r2SCAN-D4/SMD//B3LYP-D4 run on aqueous cleavage of the Si-Cl bond of Si(SiH3)3-Cl (a cluster model of silicon after a halogen's etch) by HO2⁻ (keeping its O-O bond), with 3 extra explicit water molecules and 1 M etchant, via an associative route (remark: this method missed its lab check) finished: relative Gibbs energy of the intermediate adduct (25 °C, separated reactants taken as zero) = -52.3 kJ mol⁻¹
r2SCAN run on In-Zn-O in the amorphous phase (In:Zn at. ratio 1:5), In atom (bonded to 5 O; 3.57 Å from the defect) at an O vacancy (charge +2; the missing O was bonded to 1 In and 3 Zn; nearest metals Zn at 2.0 Å, Zn at 2.2 Å, Zn at 2.5 Å, In at 2.6 Å and In at 3.3 Å) (remark: such values missed their lab check, which had only other elements; a learned potential made the glass) finished: C_Q (e²qQ/h) of ¹¹⁵In = -226 MHz, asymmetry parameter of the nuclear quadrupole interaction = 0.39